Simulation summary

Formula & Symmetry & Method & Cell parameter a [Å] & Unit cell dimension c [Å] \\
\hline
rhombohedral Er3V2Se8 & R-3c & PBE & 8.999 & 26.83 \\